SrMg2Au4Zn (R-3m) by DFT (r2SCAN) -> mean Bader basin volume V_Bader of Sr 19.9 Å³, mean Bader basin volume V_Bader of Mg 6.2 Å³, mean Bader basin volume V_Bader of Au 30.1 Å³, mean Bader basin volume V_Bader of Zn 12.1 Å³
Sc2TaNbGe2 (P-4m2) by DFT (r2SCAN) -> formation energy -0.69 eV atom⁻¹
Rb3KMg2H8 (P-3m1) by DFT (r2SCAN) -> E above hull 42 meV atom⁻¹, cohesive energy of the solid 2.09 eV atom⁻¹, ρ 2.05 g/cm3
Sc6P2Te3S (C2/m) by DFT (r2SCAN) -> imaginary part of the dielectric constant due to interband transitions at 0.5 eV 35, imaginary part of the dielectric constant due to interband transitions at 0.75 eV 9.7, imaginary part of the dielectric constant due to interband transitions at 1 eV 4.1, imaginary part of the dielectric constant due to interband transitions at 1.25 eV 5.0, imaginary part of the dielectric constant due to interband transitions at 1.5 eV 7.3, imaginary part of the dielectric constant due to interband transitions at 2 eV 10
Ba2GdO4 (I4/mmm) by DFT (r2SCAN) -> minimum Gd–O interatomic distance 2.20 angstrom, minimum Ba–O interatomic distance 2.52 angstrom
TiFeGe2 (Pbam) by DFT (r2SCAN) -> V/N 14.4 Å3/atom
RbBiHgF6 (P312) by DFT (r2SCAN) -> n(Hg 5d) per atom summed over filled states 9.9, VBM-referenced center of mass of the occupied Hg 5d partial DOS -4.10 eV, n(F 2p) per atom summed over filled states 5.7, VBM-referenced center of mass of the occupied F 2p partial DOS -2.58 eV
CrCo7 (P-6m2) by DFT (r2SCAN) -> DOS at the Fermi level 0.80 per eV per atom
BaSrAg2As2 (P-3m1) by r2SCAN + SOC -> spin splitting ΔEVB 0.00 meV, valence-band linear Rashba/Dresselhaus spin-splitting coefficient 0.00 eV Å, conduction-band spin splitting Δc 0.00 meV, conduction-band spin-splitting coefficient α 0.00 eV Å
TlPdAuCl6 (Cm) by DFT (r2SCAN) -> r2SCAN gap without SOC 0.55 eV
cobalt tetraborate (CoB4O7) (Cmcm) by r2SCAN+U -> spacing between the uppermost valence band and the next one of like spin 0.00 eV
C14H12CdN4OS2 (C2/c) by r2SCAN+rVV10 shifted to the HSE06 gap -> refractive index (589 nm, 17° from c) 1.74, refractive index along the b axis at 589 nm 1.91, refractive index for 589 nm light polarised at an angle of 20° to the a-axis 2.06
Pb2TiF8 (C2/m) by DFT (r2SCAN) -> Vzz at the Pb nucleus 15.8 ×10²¹ V/m², electric field gradient asymmetry η at the lead nucleus 0.89, Vzz at the Ti nucleus -4.26 ×10²¹ V/m², electric field gradient asymmetry η at the titanium nucleus 0.04, unsigned quadrupole coupling constant (QCC) of Ti 25.5 MHz, highest zero-field quadrupole resonance frequency of the Ti nuclei 5.45 MHz
La6AuSn2 (P-62m) by DFT (r2SCAN) -> net magnetic moment μ 0.35 Bohr magnetons per atom
Ba3Pd4As4 (C2/m) by DFT (r2SCAN) -> second-order elastic constant C46 4.7 GPa
BaPdF5 (C2/c) by hybrid DFT (HSE06) -> theoretical lowest direct bandgap 3.00 eV